Calculations on an O atom (bonded to 1 Ga and 2 Zn; to 1 Ga and 3 Zn without the defect; 1.86 Å from the defect) at interstitial H (charge +1; as a hydroxyl; nearest metals Zn at 2.2 Å, Ga at 2.4 Å, Zn at 2.6 Å, Zn at 2.7 Å and In at 2.7 Å) in amorphous InGaZnO4 (cooled at 270 K/ps) with LAK on r2SCAN geometries (remark: such values missed their lab check; a learned potential made the glass) yield a ¹⁷O C_Q of -4.88 MHz.